r2SCAN's bands fitted to HSE06's (with spin-orbit coupling) run on YPtSb (F-43m), temperature: 300, bands: hse06, carriers: holes, doping: 19 finished: Eg of the adopted band structure in HSE06 with spin-orbit interaction = 0.58 eV